Calculated properties

cubic BAs (space group F-43m, #216), defect pair of C at the As position and C at the As position, charge 0, Cs symmetry, local vibrational mode: the 5th highest of 12 found about its light atoms, mainly a stretch of B-C, in a phonon gap by r²SCAN (remark: the structure may be metastable in r2SCAN; further local modes may be missing) => share of the mode's kinetic energy (on a B 1.81 Å from the defect's C) 0.71, share of the mode's kinetic energy (on the defect's C with the shorter distance to its nearest B) 0.14, share of the mode's kinetic energy (on a B 1.73 Å from the defect's C, the higher in share of 2 such) 0.03, share of the mode's kinetic energy (on a B 1.73 Å from the defect's C, the lower in share of 2 such) 0.03
AlN (P63mc) with Tl on 2.78% of the Al sites (1.3×10²¹ cm⁻³), periodic array of neutral dopants, at the undoped r2SCAN lattice, no spin-orbit coupling by r²SCAN (remark: not checked against measurements) => band velocity relative to the undoped band's (corrected for the array's band folding, conduction band, at the level that one electron per dopant would reach) 0.94, spectral weight kept by the unfolded band (conduction band, at the level that one electron per dopant would reach) 84 %, share of the band on Tl (conduction band, at the level that one electron per dopant would reach) 4.7 %, share of the band on the replaced atom before doping (conduction band, at the level that one electron per dopant would reach) 1.8 %